{"formula": "shorted FeCAP made of (001)-oriented Pca21 ZrO2 and Ir(110) electrodes", "case": "8 cation planes thick, fcc Ir strained to fit the film, abrupt single-domain model, polarization counted from cubic fluorite, polarized from bottom to top, with one O moved from the film's outermost layer into the electrode at the top interface, one per 80 Å², neutral cell, planes counted from the interface that the polarization points away from", "xc": "r2SCAN+rVV10", "remark": "not checked against measurements; an electrode reconstructed; the defect may be spread over several sites", "defect-induced Δ(E_band − EF) in cation plane 1 [eV]": -0.04, "defect-induced Δ(E_band − EF) in cation plane 2 [eV]": -0.03, "defect-induced Δ(E_band − EF) in cation plane 3 [eV]": -0.01, "defect-induced Δ(E_band − EF) in cation plane 4 [eV]": 0.00, "defect-induced Δ(E_band − EF) in cation plane 5 [eV]": 0.01, "defect-induced Δ(E_band − EF) in cation plane 6 [eV]": 0.01}
{"formula": "shorted FeCAP made of (111)-oriented Pca21 HfO2 and Ru(0001) electrodes", "case": "6 cation planes thick, hcp Ru strained to fit the film, abrupt single-domain model, polarization counted from cubic fluorite, polarized from bottom to top, with one O vacancy just under cation plane 3 from the bottom (by its place in the cubic fluorite), on a site that is fourfold in the bulk, one per 45 Å², neutral cell, planes counted from the interface that the polarization points away from", "xc": "r2SCAN+rVV10", "remark": "not checked against measurements", "defect-induced Δ(E_band − EF) in cation plane 1 [eV]": -0.03, "defect-induced Δ(E_band − EF) in cation plane 2 [eV]": -0.05, "defect-induced Δ(E_band − EF) in cation plane 3 [eV]": 0.08, "defect-induced Δ(E_band − EF) in cation plane 4 [eV]": -0.08, "defect-induced Δ(E_band − EF) in cation plane 5 [eV]": -0.04, "defect-induced Δ(E_band − EF) in cation plane 6 [eV]": 0.00}